According to ωB97M-V//ωB97X-D3(BJ), the gas-phase ion-pair formation e⁻ + HfCpBr3 → HfBr3⁺ + Cp⁻ + e⁻ (remark: not checked against measurements) has a thermodynamic threshold energy at 0 K of 10.42 eV.